r²SCAN predicts that an O vacancy holding one H (charge 0; as H on metal; the missing O was bonded to 1 In and 2 Zn; nearest metals Zn at 1.8 Å, Zn at 2.0 Å, In at 2.1 Å, In at 3.2 Å and Zn at 3.3 Å) in amorphous In-Zn mixed oxide with a molar In-to-Zn ratio of 1:2 (remark: not checked against measurements; a learned potential made the glass; it may ionize in a larger cell; this form is never the stable one in HSE06) has a standard deviation of the whole ESR pattern from In, Ga and H hyperfine splittings of 276.1 mT, a standard deviation of the whole ESR pattern from In, Ga and H hyperfine splittings (without the nucleus that adds most) of 142.3 mT and a participation ratio of the spin (as a share of a cell of about 160 atoms) of 0.086.
HSE06 on r²SCAN geometries gives an O vacancy (charge +1; the missing O was bonded to 3 In and 1 Zn; nearest metals In at 2.0 Å, Zn at 2.1 Å, In at 2.2 Å, In at 2.6 Å and Zn at 3.6 Å) in amorphous In-Ga-Zn oxide (In:Ga:Zn = 2:1:2) (remark: not checked against measurements; a learned potential made the glass; this form is never the stable one in HSE06) a standard deviation of the whole ESR pattern from In, Ga and H hyperfine splittings of 385.8 mT, a standard deviation of the whole ESR pattern from In, Ga and H hyperfine splittings (without the nucleus that adds most) of 11.9 mT and a participation ratio of the spin (as a share of a cell of about 160 atoms) of 0.039.
LAK on r²SCAN geometries predicts that an O vacancy holding one H (charge 0; as H on metal; the missing O was bonded to 1 Ga and 3 Zn; nearest metals Zn at 1.7 Å, Zn at 2.0 Å, Ga at 2.2 Å, Zn at 2.7 Å and Ga at 3.3 Å) in amorphous Ga-Zn mixed oxide with a molar Ga-to-Zn ratio of 1:1 (remark: not checked against measurements; a learned potential made the glass; this form is never the stable one in HSE06) has a standard deviation of the whole ESR pattern from In, Ga and H hyperfine splittings of 60.5 mT, a standard deviation of the whole ESR pattern from In, Ga and H hyperfine splittings (without the nucleus that adds most) of 2.8 mT and a participation ratio of the spin (as a share of a cell of about 160 atoms) of 0.039.
HSE06 on r²SCAN geometries predicts that an O vacancy (charge +1; the missing O was bonded to 3 Ga; nearest metals Ga at 1.8 Å, Ga at 1.8 Å, Ga at 2.8 Å, Ga at 3.1 Å and Ga at 3.6 Å) in amorphous Ga₂O₃ (a-Ga₂O₃) (remark: not checked against measurements; a learned potential made the glass; this form is never the stable one in HSE06) has a standard deviation of the whole ESR pattern from In, Ga and H hyperfine splittings of 81.3 mT, a standard deviation of the whole ESR pattern from In, Ga and H hyperfine splittings (without the nucleus that adds most) of 34.3 mT and a participation ratio of the spin (as a share of a cell of about 180 atoms) of 0.034.
r²SCAN predicts that an O vacancy (charge +1; the missing O was bonded to 1 Ga and 3 Zn; nearest metals Zn at 1.7 Å, Zn at 1.7 Å, Zn at 2.5 Å, Ga at 2.8 Å and Zn at 3.1 Å) in amorphous In-Ga-Zn oxide (In:Ga:Zn = 1:3:6) (remark: not checked against measurements; a learned potential made the glass; this form is never the stable one in HSE06) has a standard deviation of the whole ESR pattern from In, Ga and H hyperfine splittings of 5.8 mT, a standard deviation of the whole ESR pattern from In, Ga and H hyperfine splittings (without the nucleus that adds most) of 4.7 mT and a participation ratio of the spin (as a share of a cell of about 150 atoms) of 0.055.
r²SCAN predicts that an O vacancy (charge +1; the missing O was bonded to 1 In and 3 Zn; nearest metals Zn at 1.8 Å, In at 2.0 Å, Zn at 2.5 Å, Zn at 2.8 Å and Zn at 3.7 Å) in amorphous In-Ga-Zn-O (In:Ga:Zn = 5:1:6) (remark: not checked against measurements; a learned potential made the glass; it may ionize in a larger cell; this form is never the stable one in HSE06) has a standard deviation of the whole ESR pattern from In, Ga and H hyperfine splittings of 273.2 mT, a standard deviation of the whole ESR pattern from In, Ga and H hyperfine splittings (without the nucleus that adds most) of 11.2 mT and a participation ratio of the spin (as a share of a cell of about 160 atoms) of 0.048.
LAK on r²SCAN geometries gives an O vacancy holding two H (charge +1; as H2; the missing O was bonded to 4 Ga; nearest metals Ga at 1.9 Å, Ga at 2.2 Å, Ga at 2.3 Å, Ga at 2.3 Å and Ga at 3.3 Å) in amorphous In-Ga oxide (In:Ga = 1:2) (remark: not checked against measurements; a learned potential made the glass; this form is never the stable one in HSE06) a standard deviation of the whole ESR pattern from In, Ga and H hyperfine splittings of 74.2 mT, a standard deviation of the whole ESR pattern from In, Ga and H hyperfine splittings (without the nucleus that adds most) of 13.4 mT and a participation ratio of the spin (as a share of a cell of about 180 atoms) of 0.041.
HSE06 on r²SCAN geometries predicts that interstitial H (charge 0; as H on metal; nearest metals Zn at 1.8 Å, Ga at 2.5 Å, Ga at 2.6 Å, Ga at 2.8 Å and Zn at 2.9 Å) in amorphous InGaZnO₄ (a-InGaZnO₄) (remark: not checked against measurements; a learned potential made the glass; the structure isn't a minimum in HSE06; this form is never the stable one in HSE06) has a standard deviation of the whole ESR pattern from In, Ga and H hyperfine splittings of 20.3 mT, a standard deviation of the whole ESR pattern from In, Ga and H hyperfine splittings (without the nucleus that adds most) of 3.4 mT and a participation ratio of the spin (as a share of a cell of about 170 atoms) of 0.027.
r²SCAN predicts that interstitial H (charge 0; as H on metal; nearest metals Zn at 1.8 Å, Zn at 1.9 Å, Zn at 2.6 Å, Ga at 2.6 Å and Zn at 3.0 Å) in amorphous In-Ga-Zn-O (In:Ga:Zn = 2:1:3) (remark: not checked against measurements; a learned potential made the glass; the structure isn't a minimum in HSE06; this form is never the stable one in HSE06) has a standard deviation of the whole ESR pattern from In, Ga and H hyperfine splittings of 16.9 mT, a standard deviation of the whole ESR pattern from In, Ga and H hyperfine splittings (without the nucleus that adds most) of 3.4 mT and a participation ratio of the spin (as a share of a cell of about 160 atoms) of 0.040.
r²SCAN predicts that an O vacancy holding one H (charge 0; as H on metal; the missing O was bonded to 1 In, 1 Ga and 2 Zn; nearest metals In at 1.7 Å, In at 2.2 Å, In at 2.3 Å, Zn at 2.9 Å and Ga at 3.4 Å) in amorphous In-Ga-Zn-O (In:Ga:Zn = 4:2:3) (remark: not checked against measurements; a learned potential made the glass; this form is never the stable one in HSE06) has a standard deviation of the whole ESR pattern from In, Ga and H hyperfine splittings of 238.7 mT, a standard deviation of the whole ESR pattern from In, Ga and H hyperfine splittings (without the nucleus that adds most) of 58.2 mT and a participation ratio of the spin (as a share of a cell of about 170 atoms) of 0.063.
LAK on r²SCAN geometries gives an O vacancy (charge +1; the missing O was bonded to 3 In and 1 Zn; nearest metals Zn at 1.8 Å, In at 2.1 Å, In at 2.1 Å, In at 2.9 Å and In at 3.1 Å) in amorphous In-Zn mixed oxide with a molar In-to-Zn ratio of 1:1 (remark: not checked against measurements; a learned potential made the glass; it may ionize in a larger cell; this form is never the stable one in HSE06) a standard deviation of the whole ESR pattern from In, Ga and H hyperfine splittings of 147.4 mT, a standard deviation of the whole ESR pattern from In, Ga and H hyperfine splittings (without the nucleus that adds most) of 12.3 mT and a participation ratio of the spin (as a share of a cell of about 160 atoms) of 0.078.
HSE06 on r²SCAN geometries gives interstitial H (charge 0; as H on metal; nearest metals Ga at 1.9 Å, Zn at 2.6 Å, Ga at 2.7 Å, Ga at 2.8 Å and In at 2.9 Å) in amorphous In-Ga-Zn oxide (In:Ga:Zn = 2:1:1) (remark: not checked against measurements; a learned potential made the glass; this form is never the stable one in HSE06) a standard deviation of the whole ESR pattern from In, Ga and H hyperfine splittings of 23.1 mT, a standard deviation of the whole ESR pattern from In, Ga and H hyperfine splittings (without the nucleus that adds most) of 10.1 mT and a participation ratio of the spin (as a share of a cell of about 170 atoms) of 0.023.
HSE06 on r²SCAN geometries gives an O vacancy (charge +1; the missing O was bonded to 1 In, 2 Ga and 1 Zn; nearest metals Ga at 1.8 Å, Zn at 2.3 Å, Ga at 2.4 Å, In at 2.5 Å and Ga at 3.6 Å) in amorphous In-Ga-Zn-O (In:Ga:Zn = 1:2:1) (remark: not checked against measurements; a learned potential made the glass; this form is never the stable one in HSE06) a standard deviation of the whole ESR pattern from In, Ga and H hyperfine splittings of 83.5 mT, a standard deviation of the whole ESR pattern from In, Ga and H hyperfine splittings (without the nucleus that adds most) of 10.6 mT and a participation ratio of the spin (as a share of a cell of about 170 atoms) of 0.030.
r²SCAN gives an O vacancy (charge +1; the missing O was bonded to 1 In and 2 Ga; nearest metals Ga at 1.8 Å, In at 2.3 Å, Ga at 3.0 Å, Zn at 3.1 Å and Ga at 3.4 Å) in amorphous In-Ga-Zn oxide (In:Ga:Zn = 1:1:2) (remark: not checked against measurements; a learned potential made the glass; it may ionize in a larger cell; this form is never the stable one in HSE06) a standard deviation of the whole ESR pattern from In, Ga and H hyperfine splittings of 123.9 mT, a standard deviation of the whole ESR pattern from In, Ga and H hyperfine splittings (without the nucleus that adds most) of 60.8 mT and a participation ratio of the spin (as a share of a cell of about 160 atoms) of 0.069.
LAK on r²SCAN geometries predicts that an O vacancy (charge +1; the missing O was bonded to 3 Ga; nearest metals Ga at 1.9 Å, Ga at 1.9 Å, Ga at 2.1 Å, Ga at 3.5 Å and Ga at 3.6 Å) in amorphous In-Ga-Zn oxide (In:Ga:Zn = 1:3:2) (remark: not checked against measurements; a learned potential made the glass; this form is never the stable one in HSE06) has a standard deviation of the whole ESR pattern from In, Ga and H hyperfine splittings of 122.3 mT, a standard deviation of the whole ESR pattern from In, Ga and H hyperfine splittings (without the nucleus that adds most) of 7.6 mT and a participation ratio of the spin (as a share of a cell of about 170 atoms) of 0.026.
r²SCAN gives an O vacancy (charge +1; the missing O was bonded to 1 Ga and 2 Zn; nearest metals Zn at 1.6 Å, Ga at 2.0 Å, Zn at 2.2 Å, Ga at 3.2 Å and In at 3.6 Å) in amorphous In-Ga-Zn-O (In:Ga:Zn = 1:4:1) (remark: not checked against measurements; a learned potential made the glass; this form is never the stable one in HSE06) a standard deviation of the whole ESR pattern from In, Ga and H hyperfine splittings of 34.6 mT, a standard deviation of the whole ESR pattern from In, Ga and H hyperfine splittings (without the nucleus that adds most) of 10.2 mT and a participation ratio of the spin (as a share of a cell of about 170 atoms) of 0.048.
HSE06 on r²SCAN geometries predicts that an O vacancy (charge +1; the missing O was bonded to 4 In; nearest metals In at 2.1 Å, In at 2.2 Å, In at 2.3 Å, In at 2.7 Å and Ga at 3.6 Å) in amorphous In-Ga oxide (In:Ga = 2:1) (remark: not checked against measurements; a learned potential made the glass; this form is never the stable one in HSE06) has a standard deviation of the whole ESR pattern from In, Ga and H hyperfine splittings of 243.1 mT, a standard deviation of the whole ESR pattern from In, Ga and H hyperfine splittings (without the nucleus that adds most) of 121.7 mT and a participation ratio of the spin (as a share of a cell of about 180 atoms) of 0.050.
LAK on r²SCAN geometries predicts that an O vacancy (charge +1; the missing O was bonded to 1 Ga and 3 Zn; nearest metals Ga at 1.9 Å, Zn at 2.2 Å, Zn at 2.3 Å, Zn at 2.5 Å and Zn at 3.5 Å) in amorphous Ga-Zn mixed oxide with a molar Ga-to-Zn ratio of 1:2 (remark: not checked against measurements; a learned potential made the glass; it may ionize in a larger cell; this form is never the stable one in HSE06) has a standard deviation of the whole ESR pattern from In, Ga and H hyperfine splittings of 104.4 mT, a standard deviation of the whole ESR pattern from In, Ga and H hyperfine splittings (without the nucleus that adds most) of 1.3 mT and a participation ratio of the spin (as a share of a cell of about 160 atoms) of 0.040.
LAK on r²SCAN geometries predicts that an O vacancy holding one H (charge 0; with one electron trapped on metals) in amorphous In-Ga-Zn-O (In:Ga:Zn = 3:2:1) (remark: not checked against measurements; a learned potential made the glass; such forms are almost never the stable ones; most sites may ionize in a larger cell) has a standard deviation of the whole ESR pattern from In, Ga and H hyperfine splittings (mean over 7 sites) of 281.7 mT, a standard deviation of the whole ESR pattern from In, Ga and H hyperfine splittings (lowest of 7 sites) of 67.9 mT, a standard deviation of the whole ESR pattern from In, Ga and H hyperfine splittings (highest of 7 sites) of 544.7 mT and a scatter (1σ) of the standard deviation of the whole ESR pattern from In, Ga and H hyperfine splittings (over 7 sites) of 184.5 mT.
r²SCAN predicts that an O vacancy holding one H (charge 0; as H on metal; the missing O was bonded to 4 Zn; nearest metals Zn at 1.8 Å, Zn at 1.8 Å, Zn at 2.2 Å, Zn at 2.7 Å and Zn at 3.3 Å) in amorphous Ga-Zn mixed oxide with a molar Ga-to-Zn ratio of 1:5 (remark: not checked against measurements; a learned potential made the glass; it may ionize in a larger cell; this form is never the stable one in HSE06) has a standard deviation of the whole ESR pattern from In, Ga and H hyperfine splittings of 4.3 mT, a standard deviation of the whole ESR pattern from In, Ga and H hyperfine splittings (without the nucleus that adds most) of 1.0 mT and a participation ratio of the spin (as a share of a cell of about 150 atoms) of 0.055.
LAK on r²SCAN geometries gives an O vacancy (charge +1; the missing O was bonded to 2 In and 1 Ga; nearest metals Ga at 1.7 Å, In at 1.9 Å, In at 2.7 Å, Ga at 3.1 Å and Ga at 3.2 Å) in amorphous In-Ga oxide (In:Ga = 1:1) (remark: not checked against measurements; a learned potential made the glass; this form is never the stable one in HSE06) a standard deviation of the whole ESR pattern from In, Ga and H hyperfine splittings of 138.4 mT, a standard deviation of the whole ESR pattern from In, Ga and H hyperfine splittings (without the nucleus that adds most) of 55.6 mT and a participation ratio of the spin (as a share of a cell of about 180 atoms) of 0.042.
LAK on r²SCAN geometries gives an O vacancy holding one H (charge 0; as H on metal; the missing O was bonded to 3 In; nearest metals In at 2.0 Å, In at 2.0 Å, In at 2.7 Å, In at 3.4 Å and In at 3.5 Å) in amorphous In-Zn mixed oxide with a molar In-to-Zn ratio of 2:1 (remark: not checked against measurements; a learned potential made the glass; it may ionize in a larger cell; this form is never the stable one in HSE06) a standard deviation of the whole ESR pattern from In, Ga and H hyperfine splittings of 268.1 mT, a standard deviation of the whole ESR pattern from In, Ga and H hyperfine splittings (without the nucleus that adds most) of 63.3 mT and a participation ratio of the spin (as a share of a cell of about 170 atoms) of 0.052.
HSE06 on r²SCAN geometries predicts that an O vacancy holding two H (charge +1; as two H on metals; the missing O was bonded to 1 In and 3 Ga; nearest metals Ga at 2.1 Å, Ga at 2.3 Å, In at 2.3 Å, Ga at 2.9 Å and In at 3.6 Å) in amorphous In-Ga mixed oxide with a molar In-to-Ga ratio of 1:5 (remark: not checked against measurements; a learned potential made the glass; the structure isn't a minimum in HSE06; this form is never the stable one in HSE06) has a standard deviation of the whole ESR pattern from In, Ga and H hyperfine splittings of 22.8 mT, a standard deviation of the whole ESR pattern from In, Ga and H hyperfine splittings (without the nucleus that adds most) of 7.4 mT and a participation ratio of the spin (as a share of a cell of about 180 atoms) of 0.019.
LAK on r²SCAN geometries predicts that an O vacancy holding one H (charge 0; as H on metal; the missing O was bonded to 3 In and 1 Ga; nearest metals Zn at 1.7 Å, Ga at 1.8 Å, In at 2.5 Å, Zn at 2.9 Å and Zn at 3.5 Å) in amorphous In-Ga-Zn oxide (In:Ga:Zn = 3:1:2) (remark: not checked against measurements; a learned potential made the glass; this form is never the stable one in HSE06) has a standard deviation of the whole ESR pattern from In, Ga and H hyperfine splittings of 65.9 mT, a standard deviation of the whole ESR pattern from In, Ga and H hyperfine splittings (without the nucleus that adds most) of 16.6 mT and a participation ratio of the spin (as a share of a cell of about 170 atoms) of 0.048.
LAK on r²SCAN geometries predicts that interstitial H (charge 0; as H on metal; nearest metals Zn at 1.7 Å, In at 2.2 Å, Zn at 2.6 Å, Ga at 3.0 Å and Ga at 3.2 Å) in amorphous In-Ga-Zn oxide (In:Ga:Zn = 5:1:3) (remark: not checked against measurements; a learned potential made the glass; the structure isn't a minimum in HSE06; this form is never the stable one in HSE06) has a standard deviation of the whole ESR pattern from In, Ga and H hyperfine splittings of 19.8 mT, a standard deviation of the whole ESR pattern from In, Ga and H hyperfine splittings (without the nucleus that adds most) of 12.7 mT and a participation ratio of the spin (as a share of a cell of about 170 atoms) of 0.039.